Calculated properties

Formula, Space group, Case, Theory, Remark, Defect formation enthalpy ΔH_f [eV]
Co8NiB2Si4, I-42m, "neutral Co-on-B antisite, 30-atom cell, from the pure elements", PBEsol, -, 3.5
orthorhombic Al3Cu7Ag2, "Imm2, #44", "neutral V_{Cu} defect (site 2 of 4), 36-site supercell, all Δμ = 0 relative to the elemental phases", PBEsol, -, 0.9
monoclinic PdCo13, "Cm, #8", "neutral V_{Co} defect (site 1 of 13), 42-atom simulation cell, Pd-rich chemical potentials", PBEsol, -, 2.2
orthorhombic CuPdRhTi, "Pmmm, #47", "neutral Pd_{Ti} defect, 32-site supercell, all Δμ = 0 relative to the elemental phases", HSE06, doubtful: it includes the strain energy of another functional's geometry, 2.3
trigonal MgSb4Te7, "P-3m1, #164", "neutral V_{Sb} defect (site 1 of 2), 48-site supercell, all Δμ = 0 relative to the elemental phases", HSE06+D3(BJ), doubtful: it includes the strain energy of another functional's geometry, 2.8
monoclinic AlGa3Cu4O8, "P2/m, #10", "neutral Al_{Ga} defect (site 2 of 3), 32-site supercell, all Δμ = 0 relative to the elemental phases", r²SCAN, -, -3.0
orthorhombic AgPd14Rh, "Amm2, #38", "neutral Ag_{Pd} defect (site 3 of 7), 48-site supercell, all Δμ = 0 relative to the elemental phases", PBEsol, -, 0.0
orthorhombic CuGe2P3, "Imm2, #44", "neutral O_{i} defect, 30-site supercell, all Δμ = 0 relative to the elemental phases", r²SCAN, -, -1.2
trigonal GaIn3Te2Se2, "P3m1, #156", "neutral Ga_{Te} defect (site 2 of 4), 48-site supercell, all Δμ = 0 relative to the elemental phases", MACE-MPA-0+D3(BJ) (machine-learned potential), -, 1.5
orthorhombic Cr4FeMgO8, "Imm2, #44", "neutral V_{Cr} defect (site 2 of 2), 28-site supercell, all Δμ = 0 relative to the elemental phases", r²SCAN, -, 4.4
orthorhombic Sn4GaMg3, "Pmmm, #47", "neutral H_{i} defect, 32-site supercell, all Δμ = 0 relative to the elemental phases", MACE-MPA-0 (machine-learned potential), -, 0.4
tetragonal SnNi4Y2Ge3, "P-4m2, #115", "neutral Ge_{i} defect, 30-site supercell, all Δμ = 0 relative to the elemental phases", vdW-DF-C09, doubtful: it includes the strain energy of another functional's geometry, 1.8